According to DFT (PBEsol), a (0001)-oriented MnNi₉Pt₂ surface (space group P3̄m1, No. 164) (18.6 Å thick film) has a γ_surf of 1.97 J m-2.
At the hybrid DFT (HSE06) level, the (110) surface of Pd8Cu (space group I4/mmm) (11.5 Å film) (remark: doubtful: it includes the strain energy of another functional's geometry) shows a γ_surf of 1.46 J m-2.
According to SG4, a (100)-oriented Hg₄MgSTe₄ surface (space group I4̄m2, No. 119) (4.5 Å thick film) (remark: doubtful: it includes the strain energy of another functional's geometry) has a γ_surf of 0.14 J m-2.
According to PET-MAD-S 1.6 (machine-learned potential), the (110) surface of KHgTlTe (space group F-43m) (5.7 Å film) (remark: doubtful: the cells may differ in a second way, such as a distortion that only some of them made, so their differences needn't come from the stated change) has a γ_surf of 0.16 J m-2.
According to DFT (LDA), the (010) surface of SnGeSeTe (space group Cc) (12.6 Å film) (remark: doubtful: it includes the strain energy of another functional's geometry) has a γ_surf of 0.42 J m-2.
According to DFT (LDA), a (111)-oriented L12 Ir₃Ti surface (11.1 Å thick film) (remark: doubtful: it includes the strain energy of another functional's geometry) has a γ_surf of 3.00 J m-2.
At the r2SCAN+rVV10 level, a (100)-oriented CoSnTi surface (space group Pnma, No. 62) (12.4 Å thick film) shows a γ_surf of 1.91 J m-2.
According to optPBE-vdW, a (100)-oriented AlSb surface (space group P4₂/mnm, No. 136) (18.7 Å thick film) (remark: doubtful: it includes the strain energy of another functional's geometry) has a γ_surf of 0.51 J m-2.